When the junction between In0.25Al0.625Ga0.125As and GaAs0.1875P0.1875Sb0.625, (001) orientation, at the in-plane lattice constant of InP is calculated with HSE06 + spin-orbit coupling, the conduction-band edge of GaAs0.1875P0.1875Sb0.625 above that of In0.25Al0.625Ga0.125As is -0.037 eV, the valence-band edge of In0.25Al0.625Ga0.125As above that of GaAs0.1875P0.1875Sb0.625 is -0.690 eV, the computed bandgap of In0.25Al0.625Ga0.125As is 1.577 eV and the computed bandgap of GaAs0.1875P0.1875Sb0.625 is 0.849 eV. We ran HSE06 + spin-orbit coupling on the junction between In0.9375Al0.0625As0.125P0.875 and In0.625Al0.375As0.875P0.125, (001) orientation, at the in-plane lattice constant of InP and found that its conduction-band edge of In0.625Al0.375As0.875P0.125 above that of In0.9375Al0.0625As0.125P0.875 is 0.069 eV, its valence-band edge of In0.9375Al0.0625As0.125P0.875 above that of In0.625Al0.375As0.875P0.125 is -0.171 eV, its computed bandgap of In0.9375Al0.0625As0.125P0.875 is 1.362 eV and its computed bandgap of In0.625Al0.375As0.875P0.125 is 1.259 eV. When the junction between Si0.6875Ge0.1875Sn0.125 and Si0.25Ge0.75, (110) orientation, at the in-plane lattice constant of Si0.5Ge0.5 is calculated with HSE06 + spin-orbit coupling, the conduction-band edge of Si0.25Ge0.75 above that of Si0.6875Ge0.1875Sn0.125 is 0.294 eV, the valence-band edge of Si0.6875Ge0.1875Sn0.125 above that of Si0.25Ge0.75 is -0.131 eV, the computed bandgap of Si0.6875Ge0.1875Sn0.125 is 0.651 eV and the computed bandgap of Si0.25Ge0.75 is 0.815 eV. We ran HSE06 + spin-orbit coupling on the junction between In0.0625Ga0.9375As and AlAs, (001) orientation, at the in-plane lattice constant of AlAs and found that its conduction-band edge of AlAs above that of In0.0625Ga0.9375As is 0.204 eV, its valence-band edge of In0.0625Ga0.9375As above that of AlAs is 0.608 eV, its computed bandgap of In0.0625Ga0.9375As is 1.181 eV and its computed bandgap of AlAs is 1.992 eV. We ran a dielectric-dependent hybrid + spin-orbit coupling on CaHfO3/Ba0.5Sr0.5Hf0.25Sn0.75O3 on Ba0.5Sr0.5Hf0.25Sn0.75O3(001) (remark: this method failed a lab check: barrier for electrons) and found that its conduction-band edge of Ba0.5Sr0.5Hf0.25Sn0.75O3 above that of CaHfO3 is -1.746 eV. When the junction between MgTe and CdTe, (001) orientation, at the in-plane lattice constant of CdTe is calculated with HSE06 + spin-orbit coupling, the conduction-band edge of CdTe above that of MgTe is -1.006 eV, the valence-band edge of MgTe above that of CdTe is -0.663 eV, the computed bandgap of MgTe is 2.935 eV and the computed bandgap of CdTe is 1.266 eV. We ran HSE06 + spin-orbit coupling on ZnTe/AlP0.125Sb0.875 on AlSb(110) (remark: this method failed a lab check: barrier for electrons) and found that its conduction-band edge of AlP0.125Sb0.875 above that of ZnTe is -0.059 eV. When Hg0.3125Zn0.6875Se/Zn0.75Mg0.25S0.3125Te0.6875 on InP(001) is calculated with HSE06 + spin-orbit coupling, the conduction-band edge of Zn0.75Mg0.25S0.3125Te0.6875 above that of Hg0.3125Zn0.6875Se is 1.019 eV, the valence-band edge of Hg0.3125Zn0.6875Se above that of Zn0.75Mg0.25S0.3125Te0.6875 is -0.262 eV, the computed bandgap of Hg0.3125Zn0.6875Se is 1.212 eV and the computed bandgap of Zn0.75Mg0.25S0.3125Te0.6875 is 1.969 eV.